First-principles data

the gas-phase ion-pair formation e⁻ + SiCl3(acac) → SiCl3⁺ + acac⁻ + e⁻ (acac: acetylacetonato) was studied in r2SCAN-D4//ωB97X-D3(BJ) (remark: not checked against measurements), where its thermochemical threshold energy at 0 K equals 9.20 eV.
the reaction SiF(CH3)2* → SiFCH3* + CH3* on Mo(110) was studied in harmonic transition-state theory on rev-vdW-DF2 (remark: this method missed its lab check on barriers), where its log10 of the forward rate constant in s⁻¹ (200 °C) equals 8.0, its log10 of the forward rate constant in s⁻¹ (300 °C) equals 8.9, its log10 of the forward rate constant in s⁻¹ (400 °C) equals 9.5 and its log10 of the backward rate constant in s⁻¹ (300 °C, per site at unit coverages) equals 5.9.
Within rev-vdW-DF2, the band of the symmetric N-H stretch of weakly hydrogen-bonded NH2 bonded to Si (the lower in wavenumber of 2 such; 2 modes per cell) at the reacting site after the step N-H* + MoCl5 → N-MoCl4* + HCl on NH2/NH-terminated β-Si3N4(0001) (6.0 NH2 nm⁻², 6.0 NH nm⁻²) (1.5 nm² surface cell) (remark: such values missed their lab check in r2SCAN+rVV10; the product may have lower forms) is found to have a harmonic wavenumber (intensity-weighted mean) of 3336 cm-1.
A C atom (in C3H9Si; bonded to 3 H and Si; C-Si 1.92 Å) of reacted SiMe3Cl (split into C3H9Si (on Ta) and Cl (on Ta)) on clean c-TaN(100) with a distorted structure (adsorbed at a surface density of 0.65 × 10¹⁴ per cm²) was studied in PBEsol ΔSCF on r2SCAN+rVV10 geometries (remark: not checked against measurements; the thin slab distorts; the surface is metastable, as it has a lower form; the slab is probably too thin, so it may be 0.4 eV off; other products may be lower), where its core-level C 1s binding-energy shift (relative to C bonded to 3 H and Si in gaseous SiMe3Cl, after adding the adsorbate-free surface's work function) equals -2.44 eV.